At the r²SCAN+U level, mangangordonite (MnAl2(PO4)2(OH)2·8H2O) shows a magnetization M of 0.12 Bohr magnetons per atom.
According to r²SCAN+U+rVV10, NaCuNpCl6 (P-31c, No. 163) has a magnetization M of 0.33 Bohr magnetons per atom.